DFT results

formula & case & theory & remark & gain of s electrons in the atom's sphere (relative to the same atom without the defect) \\
\hline
a-InGaZnO4 at a low density of 4.75 g/cm³ & In atom (with a share of the trapped electrons; neighbours O at 2.16, 2.16, 2.32 and 2.52 Å; nearest metal Ga at 2.70 Å; 1.8 Å from the defect) at an O vacancy (charge 0; the missing O was bonded to 2 In and 1 Ga; nearest metals Ga at 1.6 Å, In at 1.8 Å, In at 2.4 Å, Ga at 3.4 Å and In at 3.6 Å) & DFT-r2SCAN & a learned potential made the glass & 0.14 \\